Computed values

Si (silicon) (Fd-3m, no. 227), substitutional Rh on the Si site at the interstitial-type Frank partial dislocation, Burgers vector 1/3⟨111⟩, line along ⟨110⟩, fault plane (111), core structure: 5/7 ring, with every atom fourfold, one defect per 15.4 Å of line by HSE06 on r²SCAN geometries (remark: the same calculation in r2SCAN missed its lab check) → Eb to the dislocation (Eb > 0 attractive), EF − E_VBM = 0.19 eV 1.24 eV, Eb to the dislocation (Eb > 0 attractive), EF − E_VBM = 0.8 eV 1.48 eV
GaN (gallium nitride) (P63mc, no. 186), In substituting for Ga at a c-type threading screw dislocation (TSD), Burgers vector [0001], line along [0001], lowest core structure found, one defect per 10.4 Å of line by HSE06 on r²SCAN geometries (remark: the same calculation in r2SCAN missed its lab check in Si) → defect–dislocation binding energy for q = 0, positive for attraction 0.65 eV
W (tungsten) (Im-3m, no. 229), nickel replacing tungsten at the 71-degree mixed (1/2)⟨111⟩ dislocation, Burgers vector 1/2⟨111⟩, line along ⟨111⟩, glide plane (110), one defect per 8.2 Å of line by r²SCAN on PBEsol geometries (remark: this method missed its lab check) → defect–dislocation interaction energy, with attraction counted as positive 1.66 eV
Mo (molybdenum) (Im-3m, no. 229), Ar solute substituting for Mo at the edge dislocation with Burgers vector 1/2⟨111⟩, Burgers vector 1/2⟨111⟩, line along ⟨112⟩, glide plane (110), one defect per 7.7 Å of line by r²SCAN on PBEsol geometries (remark: this method missed its lab check in other metals) → defect–dislocation interaction energy, with attraction counted as positive 2.44 eV
Ir (iridium) (Fm-3m, no. 225), substitutional Ar on the Ir site at the 1/2⟨110⟩ 60° dislocation, Burgers vector 1/2⟨110⟩, line along ⟨110⟩, glide plane (111), one defect per 8.1 Å of line by PBEsol (remark: the same calculation in r2SCAN missed its lab check in other metals) → defect–dislocation interaction energy, with attraction counted as positive 2.04 eV
SiC (silicon carbide) (P63mc, no. 186), Ni_Si at the C-core 90° Shockley partial in the basal plane, 4H polytype, Burgers vector 1/3⟨1-100⟩, line along ⟨11-20⟩, glide plane (0001), core structure: glide set, with the double-period reconstruction, one defect per 12.3 Å of line by dielectric-dependent r²SCAN hybrid on r²SCAN geometries (remark: the same calculation in r2SCAN missed its lab check in Si) → defect–dislocation binding energy for q = -1, positive for attraction 1.09 eV
GaAs (gallium arsenide) (F-43m, no. 216), Ga-site C at a perfect (undissociated) screw dislocation, Burgers vector 1/2⟨110⟩, line along ⟨110⟩, core structure: glide set, reconstructed with a double period, one defect per 16.0 Å of line by r2SCAN (remark: this method missed its lab check in Si) → Eb to the dislocation (Eb > 0 attractive), EF − E_VBM = 0.14 eV 1.10 eV, Eb to the dislocation (Eb > 0 attractive), EF − E_VBM = 0.79 eV 1.83 eV